{"compound": "4H-carborundum", "system": "N-for-C substitution next to an O-for-C substitution, at two h-type C lattice sites, spin moment 0 μB in the +3 charge state and 1 μB in the +2 charge state", "method": "HSE06", "remark": "the pair isn't bound at some charges; such energies were too low in their lab check", "vertical emission energy if radiative (electron capture at charge +3) [eV]": 1.02, "vertical photoionization energy (electron release from charge +2) [eV]": 2.63, "vertical emission energy if radiative (hole capture at charge +2) [eV]": 0.51, "vertical photoionization energy (hole release from charge +3) [eV]": 2.12}
{"compound": "monoclinic hafnium(IV) oxide", "system": "Ti-for-Hf substitution next to the N interstitial, spin state with total moment 0 μB for defect charge +3 and 1 μB for defect charge +2, metastable form of the defect at charge +3", "method": "r2SCAN", "remark": "such energies were too low in their lab check", "vertical emission energy if radiative (electron capture at charge +3) [eV]": 2.78}
{"compound": "carbon (C)", "space_group": "Fd-3m", "system": "substitutional Pt dopant, spin state with total moment 2 μB for defect charge 0 and 3 μB for defect charge -1, metastable form of the defect at charge 0", "method": "HISS", "remark": "such values missed their lab check", "vertical emission energy if radiative (electron capture at charge 0) [eV]": 1.74, "vertical photoionization energy (electron release from charge -1) [eV]": 2.18, "vertical emission energy if radiative (hole capture at charge -1) [eV]": 3.83, "vertical photoionization energy (hole release from charge 0) [eV]": 4.28}
{"compound": "zinc-blende gallium monophosphide", "system": "Sb-for-Ga substitution, spin-polarized, total moment 0 μB at charge state +2 and 1 μB at charge state +1", "method": "HISS", "remark": "such values missed their lab check", "vertical emission energy if radiative (electron capture at charge +2) [eV]": 0.90, "vertical photoionization energy (electron release from charge +1) [eV]": 1.51, "vertical emission energy if radiative (hole capture at charge +1) [eV]": 1.03, "vertical photoionization energy (hole release from charge +2) [eV]": 1.65}
{"compound": "corundum (aluminum(III) oxide)", "system": "Mg-for-Al substitution next to an O vacancy defect, spin-polarized, total moment 0 μB at charge state +1 and 1 μB at charge state 0", "method": "r2SCAN", "remark": "such energies were too low in their lab check", "vertical emission energy if radiative (electron capture at charge +1) [eV]": 2.53, "vertical photoionization energy (electron release from charge 0) [eV]": 5.62, "vertical emission energy if radiative (hole capture at charge 0) [eV]": 1.53, "vertical photoionization energy (hole release from charge +1) [eV]": 4.62}
{"compound": "anatase TiO2", "space_group": "I41/amd", "system": "Co on Ti's site, net spin 1 μB at charge 0 and 2 μB at charge -1, in a metastable form at charge -1", "method": "r2SCAN", "remark": "the same atoms are lower as another defect; a lower electronic state was found; such energies were too low in their lab check", "vertical emission energy if radiative (electron capture at charge 0) [eV]": 0.35, "vertical photoionization energy (electron release from charge -1) [eV]": 1.96}
{"compound": "A-type lanthanum sesquioxide", "system": "Si-for-La substitution, spin-polarized, total moment 0 μB at charge state +1 and 1 μB at charge state 0", "method": "r2SCAN", "remark": "one charge is never the lowest (negative U); depends on the cell's size; the host also self-traps holes; such energies were too low in their lab check", "vertical emission energy if radiative (hole capture at charge 0) [eV]": 3.01}
{"compound": "zinc-blende GaAs", "space_group": "F-43m", "system": "Ga on As's site next to interstitial H, net spin 0 μB at charge +1 and 1 μB at charge 0", "method": "HSE06", "remark": "the spin is unsure; such energies were too low in their lab check", "vertical emission energy if radiative (electron capture at charge +1) [eV]": 0.65, "vertical photoionization energy (electron release from charge 0) [eV]": 1.35, "vertical photoionization energy (hole release from charge +1) [eV]": 0.70}
{"compound": "ordered Hf0.5Zr0.5O2", "space_group": "Pc", "system": "Sc-for-Hf substitution next to an O vacancy defect, O site, CN = 2 Hf + 1 Zr, ⟨d⟩ = 2.11 Å, M = 1 μB (q = 0) and 0 μB (q = -1), metastable geometry for q = -1", "method": "r2SCAN", "remark": "such energies were too low in their lab check", "vertical emission energy if radiative (electron capture at charge 0) [eV]": 0.05, "vertical photoionization energy (electron release from charge -1) [eV]": 1.60}
{"compound": "α-quartz germanium(IV) oxide", "space_group": "P3121", "system": "S-for-O substitution, spin state with total moment 0 μB for defect charge +2 and 1 μB for defect charge +1, metastable form of the defect at charge +2", "method": "HISS", "remark": "the same atoms are lower as another defect; a lower electronic state was found; such values missed their lab check", "vertical emission energy if radiative (electron capture at charge +2) [eV]": 1.77, "vertical photoionization energy (hole release from charge +2) [eV]": 5.14}
{"compound": "monoclinic gallium sesquioxide", "system": "F-for-O substitution next to a Ga vacancy defect, CN(Ga site) = 4 O at 1.84 Å on average, CN(O site) = 3 Ga at 1.91 Å on average, total moment 2 μ_B in the 0 charge state and 1 μ_B in the -1 charge state", "method": "DD-r2SCAN", "remark": "such values missed their lab check", "vertical emission energy if radiative (electron capture at charge 0) [eV]": 2.00, "vertical photoionization energy (electron release from charge -1) [eV]": 4.88}
{"compound": "zircon-type hafnium(IV) silicate", "system": "Co-for-Hf substitution, spin-polarized, total moment 6 μB at charge state +1 and 5 μB at charge state 0", "method": "DD-r2SCAN", "remark": "the same atoms are lower as another defect; the spin is unsure; such values missed their lab check", "vertical emission energy if radiative (electron capture at charge +1) [eV]": 5.98, "vertical photoionization energy (hole release from charge +1) [eV]": 2.61}
{"compound": "α-quartz SiO2", "space_group": "P3221", "system": "Zr on Si's site next to a vacancy of Si, net spin 1 μB at charge +1 and 0 μB at charge 0", "method": "DD-r2SCAN", "remark": "such values missed their lab check", "vertical emission energy if radiative (electron capture at charge +1) [eV]": 5.61, "vertical photoionization energy (electron release from charge 0) [eV]": 9.67, "vertical emission energy if radiative (hole capture at charge 0) [eV]": 0.91, "vertical photoionization energy (hole release from charge +1) [eV]": 4.97}
{"compound": "monoclinic zirconium(IV) oxide", "system": "Pt-for-Zr substitution, spin-polarized, total moment 0 μB at charge state -2 and 1 μB at charge state -3", "method": "DD-r2SCAN", "remark": "one charge is never the lowest (negative U); the host also self-traps holes; such values missed their lab check", "vertical emission energy if radiative (hole capture at charge -3) [eV]": 3.72}
{"compound": "zincite (zinc monoxide)", "system": "As-for-O substitution, spin-polarized, total moment 1 μB at charge state +4 and 0 μB at charge state +3", "method": "DD-r2SCAN", "remark": "it has rearranged away from the named sites; one charge is never the lowest (negative U); the same atoms are lower as another defect; an unsure charge correction; such values missed their lab check", "vertical emission energy if radiative (electron capture at charge +4) [eV]": 1.40, "vertical photoionization energy (hole release from charge +4) [eV]": 1.95}
{"compound": "MgO", "space_group": "Fm-3m", "system": "Mn on Mg's site, net spin 4 μB at charge +1 and 5 μB at charge 0", "method": "HSE06", "remark": "such energies were too low in their lab check", "vertical emission energy if radiative (electron capture at charge +1) [eV]": 2.07, "vertical photoionization energy (electron release from charge 0) [eV]": 5.48, "vertical emission energy if radiative (hole capture at charge 0) [eV]": 1.06, "vertical photoionization energy (hole release from charge +1) [eV]": 4.47}
{"compound": "InGaZnO4", "space_group": "P2/m", "system": "Si on Ga's site next to interstitial F, with its cations ordered, net spin 1 μB at charge +1 and 0 μB at charge 0, in a metastable form at charge 0", "method": "HSE06", "remark": "the same atoms are lower as another defect; such energies were too low in their lab check", "vertical emission energy if radiative (electron capture at charge +1) [eV]": 0.35, "vertical photoionization energy (hole release from charge +1) [eV]": 2.67}
{"compound": "rutile tin(IV) oxide", "space_group": "P42/mnm", "system": "S-for-O substitution, spin-polarized, total moment 1 μB at charge state +5 and 0 μB at charge state +4", "method": "HISS", "remark": "one charge is never the lowest (negative U); the same atoms are lower as another defect; it has rearranged away from the named sites; an unsure charge correction; such values missed their lab check", "vertical emission energy if radiative (electron capture at charge +5) [eV]": 1.08, "vertical photoionization energy (hole release from charge +5) [eV]": 2.97}
{"compound": "diamond cubic elemental silicon", "space_group": "Fd-3m", "system": "substitutional C dopant next to the Cr interstitial, spin state with total moment 5 μB for defect charge +1 and 4 μB for defect charge 0, metastable form of the defect at charge 0", "method": "r2SCAN", "remark": "the pair isn't bound at some charges; such energies were too low in their lab check", "vertical emission energy if radiative (electron capture at charge +1) [eV]": 0.11, "vertical photoionization energy (electron release from charge 0) [eV]": 0.29, "vertical emission energy if radiative (hole capture at charge 0) [eV]": 0.48, "vertical photoionization energy (hole release from charge +1) [eV]": 0.66}
{"compound": "2H-aluminium nitride", "system": "Re-for-Al substitution, spin-polarized, total moment 2 μB at charge state +2 and 1 μB at charge state +1", "method": "DD-r2SCAN", "remark": "such values missed their lab check", "vertical emission energy if radiative (electron capture at charge +2) [eV]": 3.00, "vertical photoionization energy (electron release from charge +1) [eV]": 4.56, "vertical emission energy if radiative (hole capture at charge +1) [eV]": 2.09, "vertical photoionization energy (hole release from charge +2) [eV]": 3.65}
{"compound": "cubic diindium trioxide", "system": "Mo-for-In substitution next to the H interstitial, In site with 6 O ligands, mean bond length 2.19 Å, net spin moment 1 μB when the charge is +3 and 2 μB when it is +2", "method": "DD-r2SCAN", "remark": "a lower electronic state was found; the pair isn't bound at some charges; the host also self-traps holes; such values missed their lab check", "vertical emission energy if radiative (hole capture at charge +2) [eV]": 1.21, "vertical photoionization energy (hole release from charge +3) [eV]": 3.45}
{"compound": "molybdenite (moly disulfide)", "space_group": "P63/mmc", "system": "Cl-for-S substitution, spin-polarized, total moment 0 μB at charge state +1 and 1 μB at charge state 0", "method": "HSE06", "remark": "such energies were too low in their lab check", "vertical emission energy if radiative (electron capture at charge +1) [eV]": 0.34, "vertical photoionization energy (electron release from charge 0) [eV]": 0.80, "vertical emission energy if radiative (hole capture at charge 0) [eV]": 0.53, "vertical photoionization energy (hole release from charge +1) [eV]": 1.00}
{"compound": "tetragonal strontium titanium trioxide", "space_group": "I4/mcm", "system": "Zn-for-Ti substitution, spin-polarized, total moment 1 μB at charge state -1 and 0 μB at charge state -2", "method": "DD-r2SCAN", "remark": "one charge is never the lowest (negative U); depends on the cell's size; may include a distortion of the host itself; such values missed their lab check", "vertical emission energy if radiative (electron capture at charge -1) [eV]": 1.81, "vertical photoionization energy (hole release from charge -1) [eV]": 1.94}
{"compound": "beta-trisilicon tetranitride", "space_group": "P63/m", "system": "Ge-for-Si substitution next to a Ge-for-Si substitution, spin state with total moment 1 μB for defect charge -1 and 0 μB for defect charge -2, metastable form of the defect at charge -1", "method": "HSE06", "remark": "it has rearranged away from the named sites; one charge is never the lowest (negative U); such energies were too low in their lab check", "vertical emission energy if radiative (electron capture at charge -1) [eV]": 1.04, "vertical photoionization energy (electron release from charge -2) [eV]": 3.75, "vertical emission energy if radiative (hole capture at charge -2) [eV]": 2.01, "vertical photoionization energy (hole release from charge -1) [eV]": 4.72}
{"compound": "wurtzite gallium mononitride", "space_group": "P63mc", "system": "Li-for-Ga substitution next to a S-for-N substitution, spin-polarized, total moment 2 μB at charge state +1 and 1 μB at charge state 0", "method": "HSE06", "remark": "such energies were too low in their lab check", "vertical emission energy if radiative (electron capture at charge +1) [eV]": 2.15, "vertical photoionization energy (hole release from charge +1) [eV]": 1.06}